First-principles data

compound; symmetry; theory; superconducting temperature at other mu star (0.10) [K]; superconducting temperature at other mu star (0.16) [K]
zeta-N3Ti4; -; r²SCAN; 4.6; 1.4
titanium diphosphide; Pnma; r²SCAN; 0.00; 0.00